Simulation summary

hybrid DFT (HSE06) run on CaMgF4 [P4/mmm, #123] finished: theoretical min. direct gap = 8.559 eV
GFN1-xTB (tight binding) run on wurtzite GaAs [P63mc], +3.6% uniaxial strain along [0001] finished: ΔE vs. the undeformed cell = 9.811 meV/atom, stress along the uniaxial loading direction (positive for tension) = 3.522 GPa
rigid-ion Morse (force field) run on LiAlSn2O6 [P4/mmm, #123] finished: softest optical mode frequency at q = 0 (negative if unstable) = -277.6 cm⁻¹
DFT (PBEsol) run on ZnCdGe2O6 [R3, #146], pressurized to 10 GPa finished: theoretical Eg = 2.32 eV
DFT (PBE) run on AlB3N2Sb2 [P3m1, #156] (remark: doubtful: it includes the strain energy of another functional's geometry) finished: formation enthalpy = 0.31 eV atom⁻¹
DFT (r2SCAN) run on germanium finished: total energy per atom referenced to the hexagonal diamond (lonsdaleite) phase = -19.32 meV/atom
CHGNet 0.3.0 (machine-learned potential) run on MoReS4, isolated sheet, biaxial in-plane strain ε = +1.6% finished: softest optical mode frequency at q = 0 (negative if unstable) = 102.1 cm⁻¹
LAK run on ZrW2MoN4 [P3m1, #156], +2% [11-20] uniaxial strain finished: density of electronic states g(E) within roughly 0.2 eV on either side of the Fermi level = 0.362 states/eV per atom
DFT (PBEsol) run on WMo3N4 [P63mc, #186], ε_biax = +1% in the (0001) plane finished: atomic volume = 10.0 Å^3/atom
RPBE run on PbGe7 [P3m1] finished: atomic volume = 26.8 Å^3/atom
DFT (r2SCAN) run on Cd10SSe9 [Cm] (remark: doubtful: it includes the strain energy of another functional's geometry) finished: formation enthalpy = -0.76 eV atom⁻¹
DFT (PBE) run on stannite-type CuZn2InSe4, pressurized to 0.5 GPa finished: relative volume change = -0.888 %
DFT (PBE) run on tellurium(IV) oxide [P43212, #96], ε_biax = -1.6% in the (001) plane finished: (001) out-of-plane strain = 0.560 %
DFT (r2SCAN) run on indium(II) sulfide, isolated sheet finished: E_vac − E_CBM = 4.41 eV
DFT (LDA) run on W2MoReS8 [Pmm2, #25] (remark: doubtful: it includes the strain energy of another functional's geometry) finished: formation enthalpy = -0.91 eV atom⁻¹
rigid-ion Morse (force field) run on Mg3ZnO4 [Pm-3m], -0.8% biaxial strain in the (001) plane finished: atomic volume = 9.3 Å^3/atom